Simulation summary

Calculations on triclinic Au2BaSSe3Si (P1, no. 1) (at 600 kelvin) with r²SCAN+rVV10 yield a median group velocity vg of the heat carriers in the direction of maximum thermal conductivity of 1.1 km/s and a median lifetime of heat-carrying phonons along the direction of highest thermal conductivity of 3.6 ps.
Calculations on trigonal CsO8S2V (P-3, no. 147) (at 300 kelvin) with r²SCAN+U yield a median vg of heat-carrying phonons along the direction of lowest κ of 1.8 km/s and a median τ of heat-carrying phonons along the direction of lowest κ of 7.1 ps.